Computed values

## β-tellurium trioxide
AFQMC on cohesion (with the RPA's size correction) results
cohesive energy by AFQMC: 3.56 eV per atom
share of the cohesive energy that comes from correlation: 70 %

## magnesium metagermanate ilmenite
AFQMC on cohesion (with the RPA's size correction) results
cohesive energy by AFQMC: 5.17 eV per atom
share of the cohesive energy that comes from correlation: 38 %

## tetragonal SrTiF6 (strontium hexafluorotitanate) (space group I4/m)
AFQMC on cohesion (with the RPA's size correction) results
cohesive energy by AFQMC: 5.26 eV per atom
share of the cohesive energy that comes from correlation: 28 %

## ilmenite cadmium metastannate
AFQMC on cohesion (with the RPA's size correction) results
cohesive energy by AFQMC: 4.23 eV per atom
share of the cohesive energy that comes from correlation: 47 %